DFT results

formula, space group, system, method, remark, result
La3Pt2NiZnSn2, Amm2, "(110) surface, 7.8 Å film", DFT (r2SCAN), -, work function 2.73 eV
Hf3Zr3AuSb2, P31m, -, DFT (r2SCAN), -, lattice constant a 7.745 Å; lattice constant c 3.787 Å
TiSiC2(11-20), P3m1, 6.5 Å slab, DFT (r2SCAN), -, ionization energy 4.28 eV
Hf2SnGeO8, Cmm2, "point defect Sn_{Ge}[0], 48-atom supercell", DD-r²SCANH+SOC, -, theoretical widest gap near the Fermi level 5.556 eV; theoretical gap between filled and empty levels 5.556 eV
In2STe2, Imm2, -, vdW-DF-cx, -, theoretical smallest direct gap 1.078 eV
V3CrMoAl, I4/mmm, -, DFT-PBEsol, -, volume 13.4 Å³ per atom
PdRhSe3, R-3, -, PET-OMAD-S (machine-learned potential), -, formation energy -0.37 eV per atom
In5NP3As(010), Cm, 6.1 Å slab, r²SCAN+D3(BJ), -, ionization energy 5.28 eV
Li4CuNBr2(100), Immm, 5.5 Å slab, DFT-PBEsol, -, work function 3.67 eV
CrMn2Si(110), Fm-3m, 7.8 Å slab, DFT (r2SCAN), doubtful: it includes the strain energy of another functional's geometry, surface energy 1.85 J/m²
Mg3Pt2PdGa3, P31m, "point defect Ga_{Pt}[0], 27-atom supercell", DFT (r2SCAN), -, mean outward shift of the defect site's first shell of neighbours 0.064 Å; largest shift of a host atom 0.230 Å
RuRh8, -, "(100) film, roughly 8 Å in thickness, a {110} face of the cubic parent, outermost rhodium substituted with cobalt", hybrid DFT (HSE06), -, spin polarisation near the Fermi level -18.94 %; largest spin moment on one atom 2.482 μB